DFT results

Compound	Case	Method	Remark	Isotropic part of the ⁵¹V A tensor [MHz]	b(⁵¹V) (A$_{∥}$ = a + 2b) [MHz]
4H-SiC	complex formed by a sulfur dopant on a carbon site and a vanadium dopant on a silicon site, 4H polytype, charge +1, spin 1, on the quasi-cubic site of C and the quasi-cubic site of Si, about C3v symmetry, nucleus: V with 4 C at 1.98 to 2.48 Å and 1 S at 2.31 Å, part of the defect and with the most spin	r2SCAN on HSE06 geometries	transition-metal guests' couplings missed their lab check; the orbital term is left out, and may be large	-45.7	36.3